Calculated properties

Q: What does r2SCAN+U give for LiO₂V [I4₁/amd, no. 141]?
A: The cell volume per atom is 8.8 A^3/atom.

In experiments on PbCrO4 (Pnma), the density is 6.21 g/cm³ (orthorhombic). In experiments on PbCrO4 (P21/c), the cohesive energy is 2519.2 kJ/mol (standard enthalpy of atomisation at 298 K).
Task: estimate the r2SCAN+rVV10 result for orthorhombic lead(II) chromate.
Answer: D_calc 6.40 g/cm3, signed distance to the hull of all other phases (positive above) 19 meV atom⁻¹ and cohesive energy 4.82 eV/atom

Q: What does G0W0@r2SCAN give for B₄F₂₈Li₄Si₃ [I4̄3m, no. 217]?
A: The calculated direct–fundamental quasiparticle gap difference (G₀W₀, electron–hole interaction neglected) is 0.03 eV.

Q: What does DFT (r2SCAN) give for Cu₉In₅ [P6̄m2, no. 187]?
A: The formation enthalpy is -0.01 eV/atom.

Task: estimate the r2SCAN+U+rVV10 result for Bi₂Co₂O₅ [I4/mmm, no. 139].
Answer: formation enthalpy -1.08 eV/atom

Task: estimate the DFT (r2SCAN) result for O₅Sc₂Sr₂ [Imma, no. 74].
Answer: D_calc 4.24 g/cm3 and cohesive energy 6.28 eV/atom

Q: What does r2SCAN+rVV10 give for Al₂O₅SnZn [Pca2₁, no. 29]?
A: The magnetization M is 0.00 Bohr magnetons per atom.

Q: What does PBEsol+DMFT at 600 K, paramagnetic give for SrRu2O4 [I41/amd] (double counting: following, bands: pbesol, kelvin: 600)?
A: The DMFT gap in the paramagnetic phase is 0.0 eV, the DMFT mass enhancement 1/Z is 2.16, the Sommerfeld coefficient γ per formula unit from DMFT is 23.0 mJ/(mol K²), the largest long-lived local moment along one axis in paramagnetic DMFT is 0.54 μ_B and the largest instantaneous local magnetic moment along one axis from DMFT is 1.39 μ_B.

Q: What does DFT (r2SCAN) give for Mn₄TiW₃ [P4̄m2, no. 115]?
A: The formation enthalpy is 0.13 eV/atom.

Task: estimate the AFQMC on cohesion (with the RPA's size correction) result for ScNbN2 [P63/mmc].
Answer: AFQMC cohesive energy 7.09 eV/atom and relative correlation contribution to the cohesive energy 50 %

Q: What does hybrid DFT (HSE06) give for Na5ScHf2S8 [C2/m]?
A: The formation enthalpy is -1.67 eV/atom.

Q: What does DFT (r2SCAN) give for K3OsNb2O6(BO3)2 [Amm2]?
A: The modulus of elasticity in shear is 60 GPa and the tensile modulus is 160 GPa.